Crystal & Case & Theory & Remark & Reaction enthalpy at 298 K [eV] \\
\hline
reaction 1/2 [Al(N(CH3)2)3]2(g) + 1/3 [CuCl]3(g) → Cu(s) + Al(N(CH3)2)2Cl(g) + 1/2 HN(CH3)2(g) + 1/2 CH3NCH2(g) & - & ωB97M-V with measured sublimation enthalpies & this method missed its lab check & 0.70 \\
the reaction Ru(CH2CHCHCH2)(PhEt)(g) + 4 HCHO(g) → Ru(s) + 6 C2H2(g) + 4 CO(g) + 6 H2(g) & PhEt: ethylbenzene & ωB97M(2) with measured sublimation enthalpies & the same calculation in ωB97M-V missed its lab check & 12.97 \\
reaction Rh(MeCp)(chd)(g) + 5/4 chd(g) → Rh(s) + 13/4 C6H6(g) + 11/4 H2(g) & chd: 1,3-cyclohexadiene & ωB97M-V with measured sublimation enthalpies & this method missed its lab check & -1.13 \\
the reaction Ni(CH2CHCH2)2(g) + 4 SiH3N(CH3)2(g) → NiSi2(s) + 2 SiH3CH2CHCH2(g) + 4 HN(CH3)2(g) + H2(g) & - & CCSD(T) with measured sublimation enthalpies and rev-vdW-DF2's formation energy of the solid & - & -1.28 \\